Calculated properties

* Zn₂AgHf [Fm-3m]: PBEsol V/N 16.0 Å³/atom
* Ru₃W [Imm2], -3% uniaxial strain along [001]: PET-OMAD-S (machine-learned potential) V/N 13.7 Å³/atom
* Al₂Ba₃GeSi [C2/c]: PBEsol V/N 30.7 Å³/atom
* Ni₄Fe₃Si [I4/mmm]: PET-OMat-S (machine-learned potential) V/N 11.1 Å³/atom